First-principles data

gaseous RuOCl, name: chlorooxoruthenium by CCSD(T)//ωB97X-D3(BJ) (remark: not checked against measurements) -> first VDE of the corresponding monoanion 3.11 eV
gaseous SrI, name: strontium monoiodide by CCSD(T)//ωB97X-D3(BJ) (remark: not checked against measurements; probably a little low, as the bonds to iodine come out too short) -> first VDE of the corresponding monoanion 1.31 eV
gaseous CoCl2(OH), name: dichloro(hydroxo)cobalt by r2SCAN-D4//ωB97X-D3(BJ) (remark: not checked against measurements; not a one-electron transition, so may not be a spectrum's first strong band) -> first VDE of the corresponding monoanion 3.65 eV
gaseous MnH(CO)2, name: dicarbonylhydridomanganese by ωB97M-V//ωB97X-D3(BJ) (remark: not checked against measurements; spin-contaminated) -> first VDE of the corresponding monoanion 1.77 eV
gaseous Ru(PH3), name: (phosphine)ruthenium by ωB97M-V//ωB97X-D3(BJ) (remark: not checked against measurements; a ground state's spin is unsure; spin-contaminated) -> first VDE of the corresponding monoanion 0.41 eV
gaseous SeMeCl, name: chloro(methyl)selenium by B2GP-PLYP-D3(BJ)//ωB97X-D3(BJ) (remark: not checked against measurements; spin-contaminated) -> first VDE of the corresponding monoanion 2.87 eV
gaseous GeMe2F2, name: difluorodimethylgermane by ωB97M-V//ωB97X-D3(BJ) (remark: not checked against measurements; the ion is at best metastable) -> first VDE of the corresponding monoanion 2.10 eV
gaseous MoCl2(CO), name: carbonyldichloromolybdenum by r2SCAN-D4//ωB97X-D3(BJ) (remark: not checked against measurements) -> first VDE of the corresponding monoanion 2.72 eV
gaseous Hf(EtCp), name: (ethylcyclopentadienyl)hafnium by B2GP-PLYP-D3(BJ)//ωB97X-D3(BJ) (remark: not checked against measurements; a ground state's spin is unsure; spin-contaminated) -> first VDE of the corresponding monoanion 0.28 eV
gaseous C2HCl3, name: trichloroethylene by r2SCAN-D4//ωB97X-D3(BJ) (remark: not checked against measurements) -> first VDE of the corresponding monoanion 2.89 eV
gaseous NF2Br, name: bromodifluoroamine by ωB97M-V//ωB97X-D3(BJ) (remark: not checked against measurements; spin-contaminated; not a one-electron transition, so may not be a spectrum's first strong band) -> E(neutral) − E(anion) at the optimised anion geometry (weakly bound fragments) 3.31 eV
gaseous RhCp(CO)(OH2), name: aqua(carbonyl)(cyclopentadienyl)rhodium by ωB97M-V//ωB97X-D3(BJ) (remark: not checked against measurements; spin-contaminated; lacks the spin-orbit correction) -> E(neutral) − E(anion) at the optimised anion geometry (weakly bound fragments) 2.21 eV
gaseous Htriaz, name: 1,3-diisopropyltriazene by B2GP-PLYP-D3(BJ)//ωB97X-D3(BJ) (remark: not checked against measurements; more diffuse functions might bind the anion more; the ion is at best metastable) -> first VDE of the corresponding monoanion -0.06 eV
gaseous RuFCl2, name: dichlorofluororuthenium by B2GP-PLYP-D3(BJ)//ωB97X-D3(BJ) (remark: not checked against measurements) -> first VDE of the corresponding monoanion 4.15 eV
gaseous BCl2(NMe2), name: dichloro(dimethylamino)borane by PBE0-D3(BJ)//ωB97X-D3(BJ) (remark: not checked against measurements; the ion is at best metastable) -> first VDE of the corresponding monoanion 0.76 eV
gaseous RuHF, name: fluorohydridoruthenium by ωB97M-V//ωB97X-D3(BJ) (remark: not checked against measurements) -> first VDE of the corresponding monoanion 2.06 eV
gaseous ZrF4(thf), name: tetrafluoro(tetrahydrofuran)zirconium by PBE0-D3(BJ)//ωB97X-D3(BJ) (remark: not checked against measurements; the ion is at best metastable) -> first VDE of the corresponding monoanion 1.07 eV
gaseous Co(OMe)2, name: dimethoxocobalt by r2SCAN-D4//ωB97X-D3(BJ) (remark: not checked against measurements; an electronic state is unsure) -> first VDE of the corresponding monoanion 1.61 eV
gaseous SnH3I, name: trihydridoiodotin by ωB97M-V//ωB97X-D3(BJ) (remark: not checked against measurements; probably a little low, as the bonds to iodine come out too short) -> first VDE of the corresponding monoanion 2.18 eV
gaseous HI, name: hydrogen iodide by CCSD(T)//ωB97X-D3(BJ) (remark: not checked against measurements; spin-contaminated) -> E(neutral) − E(anion) at the optimised anion geometry (weakly bound fragments) 1.93 eV
gaseous Te(iPr), name: isopropyltellurium by ωB97M-V//ωB97X-D3(BJ) (remark: not checked against measurements) -> first VDE of the corresponding monoanion 1.74 eV
gaseous ZrCl(OH)3, name: chlorotrihydroxozirconium by ωB97M-V//ωB97X-D3(BJ) (remark: not checked against measurements; the ion is at best metastable) -> first VDE of the corresponding monoanion 1.47 eV
gaseous Ta(NH2)3, name: triamidotantalum by ωB97M-V//ωB97X-D3(BJ) (remark: not checked against measurements; spin-contaminated; more diffuse functions might bind the anion more; the ion is at best metastable) -> first VDE of the corresponding monoanion 0.02 eV
gaseous Rh(MeCp)(CO), name: carbonyl(methylcyclopentadienyl)rhodium by PBE0-D3(BJ)//ωB97X-D3(BJ) (remark: not checked against measurements; lacks the spin-orbit correction) -> first VDE of the corresponding monoanion 1.71 eV
gaseous NbO(NH2)3, name: triamidooxoniobium by ωB97M-V//ωB97X-D3(BJ) (remark: not checked against measurements) -> first VDE of the corresponding monoanion 1.07 eV
gaseous CrI3, name: chromium triiodide by ωB97M-V//ωB97X-D3(BJ) (remark: not checked against measurements; spin-contaminated; probably a little low, as the bonds to iodine come out too short) -> first VDE of the corresponding monoanion 4.52 eV
gaseous RhCl(PF3), name: chloro(trifluorophosphine)rhodium by B2GP-PLYP-D3(BJ)//ωB97X-D3(BJ) (remark: not checked against measurements) -> first VDE of the corresponding monoanion 3.65 eV
gaseous ZrF(NH2), name: amidofluorozirconium by ωB97M-V//ωB97X-D3(BJ) (remark: not checked against measurements) -> first VDE of the corresponding monoanion 0.86 eV
gaseous SeMe(iPr), name: isopropyl(methyl)selenium by ωB97M-V//ωB97X-D3(BJ) (remark: not checked against measurements; spin-contaminated; the ion is at best metastable) -> E(neutral) − E(anion) at the optimised anion geometry (weakly bound fragments) 1.88 eV
gaseous BH3(PH3), name: trihydrido(phosphine)boron by ωB97M-V//ωB97X-D3(BJ) (remark: not checked against measurements; the ion is at best metastable) -> E(neutral) − E(anion) at the optimised anion geometry (weakly bound fragments) 2.54 eV
gaseous NiCl, name: nickel monochloride by PBE0-D3(BJ)//ωB97X-D3(BJ) (remark: not checked against measurements; the double hybrid and the other functionals disagree; a ground state's spin is unsure; not a one-electron transition, so may not be a spectrum's first strong band) -> first VDE of the corresponding monoanion 1.60 eV
gaseous OsS2, name: osmium disulfide by PBE0-D3(BJ)//ωB97X-D3(BJ) (remark: not checked against measurements; not a one-electron transition, so may not be a spectrum's first strong band) -> first VDE of the corresponding monoanion 3.09 eV